Simulation summary

According to GGA-PBEsol, ordered Zr0.5Ti0.5Pd in P4/mmm (ε_biax = -1.5% in the (001) plane, all other strains zero) has a density of states within about 0.2 eV of the Fermi energy of 0.957 states/eV per atom, an average Fermi velocity of 3.682 10⁵ m/s, an energy difference ΔE with respect to the unstrained lattice of 7.864 meV/atom and a mean in-plane stress σ∥ (positive = tensile) of -4.946 GPa. At the r2SCAN+D3(BJ) level, AuSnSb in F-43m shows an average Fermi velocity of 6.513 10⁵ m/s.